Y4S3O4 (Amm2) by GGA-PBEsol => electron effective mass 0.33 electron masses
N (P6_3/mmc), +2% biaxial strain in the (0001) plane, other dimensions held by PBEsol+D3 => electron effective mass 1.88 electron masses
kesterite-type Cu2ZnGeS4 by PET-MAD-S 1.6 (machine-learned potential) => volume 18.6 Å³ per atom
Mg6Te5Se (C2/m), -3.6% uniaxial strain along [010] by SevenNet-l3i5 (machine-learned potential) => energy relative to the unstrained cell 7.394 meV/atom, uniaxial stress, positive in tension -2.579 GPa
In2Al3AsP4 (R3m) by HSE => calculated band gap 1.50 eV
Ni5TlP (P4/mmm) by HSE12s+SOC => volume 12.2 Å³ per atom
Pb2ZrSnO6 (Pmm2), -1% biaxial strain in the (001) plane by evGW@r2SCAN (remark: doubtful: the step to a band edge, which was taken from another method's bands, may not hold here) => calculated band gap 3.70 eV
Pb2ZnS2Se (Cmc2_1), -1.5% biaxial strain in the (001) plane by r²SCAN => volume 28.4 Å³ per atom